{"compound": "Sn₆Re₆Lu", "space_group": "P6/mmm", "system": "(0001) biaxial strain, ε = -1.2%", "method": "PET-OMAD-S (machine-learned potential)", "mean atomic volume [Å³ per atom]": 18.1}
{"compound": "MgZr2N3Br", "space_group": "P4/mmm", "system": "on the lattice of MgZr2N3I", "method": "PET-OMAD-S (machine-learned potential)", "Hill shear modulus [GPa]": 48.95, "E_Hill [GPa]": 117.4, "elastic stiffness constant C11 [GPa]": 283.4, "elastic stiffness constant C12 [GPa]": 110.7, "elastic stiffness constant C13 [GPa]": 21.23, "elastic stiffness constant C33 [GPa]": 30.19}
{"compound": "CeCsO₂", "space_group": "P4/mmm", "method": "DFT-LDA", "remark": "doubtful", "average DOS within approximately ±0.2 eV of the Fermi level [states/eV per atom]": 1.173, "DOS spin polarization near EF [%]": 56.15}
{"compound": "Ga5AlP6", "space_group": "P3m1", "system": "+2.25% shear strain between [0001] and [1-100]", "method": "HSE06@PBE", "theoretical min. direct gap [eV]": 2.505}